Simulation summary

Q: What does SevenNet-l3i5 (machine-learned potential) give for a neutral interstitial oxygen atom (O_i) in HgIn (space group R-3m, No. 166) (Hg-rich case, periodic cell with 32 atoms)?
A: The formation energy is -1.76 eV.

Q: What does DFT (PBE) give for silicon at the gallium position (Si_Ga) (next to 1 As and 3 P) in CuPt-ordered Ga2PAs (25% Si substitution) (remark: doubtful)?
A: The net spin moment of the cell is 0.016 μB and the largest spin moment on one atom is 0.003 μB.

Task: estimate the DFT (r2SCAN) result for AlInGa6N8 (space group P1, No. 1).
Answer: density 5.922 g/cm³, mean distance to the nearest neighbour 1.938 Å, lattice constant a 6.145 Å, lattice constant b 6.151 Å, lattice constant c 6.447 Å and mean distance from In to its 4 nearest neighbours 2.104 Å

Q: What does DFT (r2SCAN) give for a film with its surfaces parallel to the (111) planes of elemental ruthenium (Ru) (thickness t ≈ 11 Å)?
A: The density of states within about 0.2 eV of the Fermi level is 1.193 states/eV per atom.

Task: estimate the PBE+D3 result for a sheet of ZnSe (space group P4/nmm) (2 layers).
Answer: electron affinity 3.74 eV
Measurements on ZnSe (F-43m) find an electron affinity of 4.09 eV (300 K).

Task: estimate the HSEsol result for Th2N2BrCl (space group P21/m, No. 11).
Answer: calculated widest gap near the Fermi level 3.599 eV and calculated gap between filled and empty levels 3.599 eV

Task: estimate the DFT (PBE) result for the (100) surface of BaBiO2Cl (space group Cmcm) (5.8 Å film) (remark: doubtful: it includes the strain energy of another functional's geometry).
Answer: surface energy 0.70 J/m²

Task: estimate the DFT (LDA) result for the CsNaAu2 (110) surface (space group P4/mmm, No. 123) (11.1 Å thick).
Answer: density of states within about 0.2 eV of the Fermi level 0.085 states/eV per atom

Q: What does DFT (LDA) give for the (100) surface of LiBiSeTe (space group Pmn21) (4.4 Å film) (remark: doubtful: it includes the strain energy of another functional's geometry)?
A: The surface energy is 0.26 J/m².

Task: estimate the DFT (PBEsol) result for the Pb2TeS (11-20) surface (space group R-3m, No. 166) (4.4 Å thick).
Answer: electron affinity 3.37 eV

Q: What does PET-OMat-S (machine-learned potential) give for Pd substituting for Pt in PtAs2 (space group Pa-3) (1 in 8)?
A: The substitution energy is 0.58 eV.

Q: What does DFT (PBEsol) give for Si4Ge3C (space group P-43m, No. 215)?
A: The density of states within about 0.4 eV of the Fermi level is 0.108 states/eV per atom, the shear modulus (Hill average) is 63.09 GPa, the Young's modulus (Hill average) is 156.5 GPa, the energy of mixing from SiGe and SiC in the F-43m structure is 259.5 meV/atom, the Poisson's ratio (Hill average) is 0.240 and the Vickers hardness (empirical estimate) is 9.527 GPa.